Co$_{5}$Ir (Cm), (010) slab, film thickness 5.1 Å
functional: HSE06
remark: doubtful: it includes the strain energy of another functional's geometry
surface formation energy: 1.89 J/m2

NbTiHf$_{2}$N$_{4}$ (I$\bar{4}$m2), (100) slab, film thickness 11.0 Å
functional: HSE06
remark: doubtful: it includes the strain energy of another functional's geometry
surface formation energy: 1.41 J/m2

CoPt2Al4 (R-3m), (0001) surface, 6.8 Å film
functional: LDA
surface formation energy: 1.59 J/m2

PtRhGe$_{2}$ (Pmn2$_{1}$), (010) slab, film thickness 16.6 Å
functional: optPBE-vdW
remark: doubtful: it includes the strain energy of another functional's geometry
surface formation energy: 1.85 J/m2

Al$_{2}$Mo$_{2}$Ti (P4/mbm), (100) slab, film thickness 10.1 Å
functional: rev-vdW-DF2
remark: doubtful: it includes the strain energy of another functional's geometry
surface formation energy: 2.79 J/m2

Al$_{3}$FeZr$_{3}$Si$_{2}$ (P$\bar{6}$2m), (10$\bar{1}$0) slab, film thickness 22.8 Å
functional: r²SCAN+rVV10
surface formation energy: 1.78 J/m2

Au$_{2}$Pd$_{2}$Ca$_{7}$ (Imm2), (010) slab, film thickness 22.9 Å
functional: HSE06
remark: doubtful: it includes the strain energy of another functional's geometry
surface formation energy: 0.70 J/m2

Tl$_{2}$PdBr$_{2}$Cl$_{4}$ (I4/mmm), (101) slab, film thickness 11.3 Å
functional: SevenNet-l3i5 (machine-learned potential)
surface formation energy: 0.02 J/m2

Zn$_{3}$CuPt (C2/c), (001) slab, film thickness 6.5 Å
functional: AM05
remark: doubtful: it includes the strain energy of another functional's geometry
surface formation energy: 1.54 J/m2

In$_{3}$Cu$_{2}$Au$_{3}$Pd (P$\bar{6}$2m), (10$\bar{1}$0) slab, film thickness 19.8 Å
functional: r2SCAN
surface formation energy: 0.99 J/m2

ordered InAs$_{0.4}$Sb$_{0.6}$ (C2/m), (100) slab, film thickness 11.9 Å
functional: HSE12s
remark: doubtful: it includes the strain energy of another functional's geometry
surface formation energy: 0.42 J/m2

AlB2-type HfB$_{2}$ (P6/mmm), (10$\bar{1}$1) slab, film thickness 14.9 Å
functional: HSE06
remark: doubtful: it includes the strain energy of another functional's geometry
surface formation energy: 3.18 J/m2

Be$_{2}$BaN$_{2}$ (I4/mcm), (101) slab, film thickness 9.3 Å
functional: PBEsol+D3
remark: doubtful: it includes the strain energy of another functional's geometry
surface formation energy: 1.28 J/m2

Ga$_{2}$Gd (P6/mmm), (10$\bar{1}$1) slab, film thickness 10.8 Å
functional: PBEsol
surface formation energy: 1.12 J/m2

AgPd$_{2}$Ca$_{3}$ (P4/mmm), (110) slab, film thickness 7.5 Å
functional: BEEF-vdW
remark: doubtful: it includes the strain energy of another functional's geometry
surface formation energy: 0.69 J/m2

LiKS (P4/nmm), (100) slab, film thickness 8.5 Å
functional: PET-OMAD-S (machine-learned potential)
surface formation energy: 0.46 J/m2